Ba2CaO9SrTa2 in P-3m1, No. 164; r2SCAN; atomic volume: 14.5 Å3/atom
Ag2POF5 in Imm2; r2SCANh; atomic volume: 15.8 Å3/atom
C3CrSiTa in P3m1, No. 156; r2SCAN; lowest Γ-point phonon frequency excluding acoustic modes (imaginary reported as negative): 95.70 cm^-1
AsGeNa in P3m1, No. 156; PBEsol (remark: doubtful: the gap is so narrow that the bands may be inverted); conduction-band effective mass: 0.21 m_0
AsLa4PSb2 in P2/m, No. 10, -0.5% strain applied along the [001] axis; HSE06; DOS within ~0.2 eV of E_F: 0.058 states/eV per atom; E_strained − E_unstrained: 0.219 meV atom⁻¹; σ (uniaxial, tension positive): -0.422 GPa
NbO8ScSi2 in I-4m2, No. 119; HSE06; theoretical direct gap E_g,dir: 4.707 eV
AuF6Rb in R-3m, No. 166; optPBE-vdW; atomic volume: 16.8 Å3/atom
N6Ta5Ti in Imm2, No. 44; r2SCAN; λ: 0.223; mean free path l_e of conduction electrons at room temperature: 16.01 nm
Au2Cu3 in I4/mmm, No. 139, under 3 GPa pressure; SevenNet-0 (machine-learned potential) (remark: without LO-TO splitting); highest phonon wavenumber at q = 0 (without LO–TO splitting): 189 cm^-1
GaInNa2S4 in I-4, No. 82; r2SCAN; harmonic mean of the directional hole effective masses: 0.709 m_0
HgSSeZn in R3m, No. 160; PET-OMAD-S (machine-learned potential); B_0: 59 GPa
MgZn5CdSe7 in Cm; PBEsol; E_form: -0.72 eV/atom
Al5P2As3 in C2; HSE12s+SOC; theoretical band-gap energy: 2.04 eV
BBa3O3Sb in P6_3/mmc, No. 194, fixed Sr3BSbO3 cell; HSE06; theoretical direct gap E_g,dir: 2.257 eV
AlIn2NSb2 in I-4m2, No. 119; WC (remark: doubtful: it includes the strain energy of another functional's geometry); E_form: 0.16 eV/atom
Ta2TiW3 in P4/mmm, No. 123; r2SCAN+SOC; atomic volume: 16.5 Å3/atom
Ca3LiO4Tl in Cm, No. 8; r2SCAN; static relative permittivity: 19.6
manganese(II) hexafluorotitanate in P-1, No. 2; r2SCAN; net spin moment: 0.00 μB/atom
BeS2Zn in Pmc2_1, No. 26; r2SCAN; direction-averaged lattice contribution to the thermal conductivity at room temperature: 22.26 W/m-K; average lattice thermal conductivity of the isotopically pure crystal at room temperature: 23.61 W/m-K
CoNi7 in Fm-3m, No. 225; LDA; atomic volume: 10.0 Å3/atom
NbTa3W2 in Cmm2, No. 35; HSE06; atomic volume: 17.2 Å3/atom
HfN6Y4Zr in C2/m, No. 12, -3.6% biaxial strain parallel to (001), zero out-of-plane strain; PET-MAD-S 1.6 (machine-learned potential); E_strained − E_unstrained: 50.43 meV atom⁻¹; average in-plane stress (tensile positive): -17.70 GPa
B2BaErO6 in R-3, No. 148; PBEsol (remark: doubtful: the cells may be in different spin or electronic states, so their differences needn't come from the stated change); lowest Γ-point phonon frequency excluding acoustic modes (imaginary reported as negative): 74.49 cm^-1
GeS2Se2Si in Imma, No. 74; LDA; conduction-band effective mass: 0.28 m_0
Pb3SeSn2Te4 in I4mm, No. 107, -1.2% strain applied along the [100] axis; LDA; E_strained − E_unstrained: 0.755 meV atom⁻¹; σ (uniaxial, tension positive): -0.608 GPa
Ca2CdO3 in Immm; HSE06; theoretical direct gap E_g,dir: 2.308 eV
magnesium selenate in I-4, No. 82, -1.5% biaxial strain parallel to (001); r2SCAN; lattice parameter a: 5.287 Å; length of lattice vector c: 7.839 Å; mass per unit volume: 2.535 g/cm³; average nearest-neighbour interatomic distance: 1.687 Å; smallest first-neighbour distance of oxygen: 1.637 Å; first-shell O bond distance (max.): 1.637 Å
AuCuIn4 in P4/mmm, No. 123; r2SCAN; lattice parameter a: 4.522 Å; length of lattice vector c: 6.507 Å; mass per unit volume: 8.981 g/cm³; average nearest-neighbour interatomic distance: 2.756 Å; average nearest-neighbor distance around Cu (CN = 8): 2.741 Å
Mo2Ru3RhSi2 in I4mm; PBEsol; transverse sound velocity v_t of the polycrystalline aggregate: 3.864 km s⁻¹; Debye temperature derived from elastic moduli: 541.0 K
S5SeTeZn7 in Cm, No. 8; HSE06; theoretical band-gap energy: 1.96 eV
Mg2SeTe in R3m; HSE06; theoretical band-gap energy: 2.59 eV
Ge4Pb7Si in P3m1, No. 156, fixed Sn7Ge4Si cell; LDA; DOS within ~0.4 eV of E_F: 0.269 states/eV per atom